(110)-oriented W with a (2×1) superstructure of O in threefold hollows (one O per two surface W atoms), reaction MoOCl4 → MoOCl3* + Cl*, 1.13 nm² cell by r²SCAN+rVV10 (remark: this method missed its lab check on barriers; a structure isn't fully relaxed; includes a rearrangement of the surface) -> energy barrier with respect to the adsorbed state 0.02 eV